First-principles data

| compound | space group | theory | atomic volume [Å³ per atom] |
|---|---|---|---|
| GaHgCsTe₃ | C2/c | r2SCAN+rVV10 | 37.9 |